| Crystal | Method | G0W0 band narrowing at the Fermi level (r2SCAN starting point) [%] | G0W0 occupied bandwidth (r2SCAN starting point) [eV] | G0W0 quasiparticle weight at the Fermi level (r2SCAN starting point) |
|---|---|---|---|---|
| WC-type HfS | G0W0 from r²SCAN | -6 | 3.30 | 0.729 |